Simulation summary

PtCuAl6 (No. 47), Zn_Al (site 1 of 3), 1 in every 24 substituted by PET-OMat-S (machine-learned potential) -> substitution energy 0.12 eV
Ag2Bi2O2SSe (No. 99), P_S, 1 in every 4 substituted by r2SCAN+D3(BJ)-ATM -> substitution energy 1.99 eV
PtNi3O6 (No. 146), Co_Ni (site 3 of 3), 1 in every 12 substituted by r2SCAN meta-GGA -> substitution energy -0.06 eV
eta2-AlCu (C2/m, No. 12), bismuth substitutional on aluminum (next to 5 Al and 6 Cu), 1 in every 15 substituted by rev-vdW-DF2 (remark: doubtful: it includes the strain energy of another functional's geometry) -> substitution energy 1.87 eV
CaPtGeSi2 (No. 107), Zn_Ge, 1 in every 9 substituted by BLYP (remark: doubtful: it includes the strain energy of another functional's geometry) -> substitution energy -0.02 eV
In4Se3S (P63mc), As substituting for S, 1 in 6 by DFT-LDA (remark: doubtful: it includes the strain energy of another functional's geometry) -> substitution energy 1.70 eV
BaSrHfZrO6 (No. 4), Sc_Ba, 1 in every 4 substituted by r2SCAN meta-GGA (remark: doubtful: it includes the strain energy of another functional's geometry) -> substitution energy 2.22 eV
CdGa2O4 (No. 40), F_O (site 1 of 3), 1 in every 24 substituted by r2SCAN+D3(BJ) -> substitution energy -0.10 eV
ZrTa2Pt2Se10 (No. 156), Sb_Pt (site 2 of 2), 1 in every 6 substituted by r2SCAN+D3(BJ) -> substitution energy 0.98 eV
Heusler TiCo2Al, Pb_Al, 1 in every 8 substituted by r2SCAN meta-GGA -> substitution energy 2.43 eV
ZrTi2N (Cmmm), Nb substituting for Ti, 1 in 18 by r2SCAN meta-GGA -> substitution energy 0.40 eV
Nb2C (No. 164), Mn_Nb, 1 in every 18 substituted by DFT (PBEsol) -> substitution energy 1.28 eV
Ca3N2 (R-3c), Zn substituting for Ca, 1 in 18 by PET-OMat-S (machine-learned potential) -> substitution energy 1.33 eV
ScTiMn4 (No. 216), Hf_Sc, 1 in every 4 substituted by r2SCAN meta-GGA (remark: doubtful) -> substitution energy -0.57 eV
GaB4P5 (No. 44), Si_B (site 1 of 2), 1 in every 12 substituted by r2SCAN meta-GGA -> substitution energy 1.62 eV
ZnTe (No. 59), Cd_Zn (site 1 of 2), 1 in every 12 substituted by r2SCAN meta-GGA (remark: doubtful: it includes the strain energy of another functional's geometry) -> substitution energy 0.12 eV
PtS (No. 84), Zr_Pt (site 1 of 3), 1 in every 16 substituted by PET-OMat-S (machine-learned potential) -> substitution energy -2.17 eV
In3Te4 (R-3m), Au substituting for In (site 2 of 2), 1 in 12 by rev-vdW-DF2 (remark: doubtful: it includes the strain energy of another functional's geometry) -> substitution energy 1.07 eV
In4P3Sb (Pmm2), Fe substituting for In (next to 2 P and 2 Sb), 1 in 16 by SevenNet-l3i5 (machine-learned potential) -> substitution energy 0.76 eV
Ga2Se2Te (No. 109), Br_Se, 1 in every 16 substituted by r2SCAN+SOC (remark: doubtful: it includes the strain energy of another functional's geometry) -> substitution energy 1.37 eV
AuCu2Zn (No. 123), Ga_Zn, 1 in every 8 substituted by r2SCAN+SOC -> substitution energy 0.11 eV
Zr3GaN2 (No. 194), C_N, 1 in every 12 substituted by r2SCAN meta-GGA -> substitution energy 1.56 eV
CdI2-type HfTe2, Zr_Hf, 1 in every 9 substituted by rVV10 -> substitution energy -0.25 eV
SbTeSe (No. 12), Pb_Sb, 1 in every 12 substituted by DFT (PBEsol) -> substitution energy 0.09 eV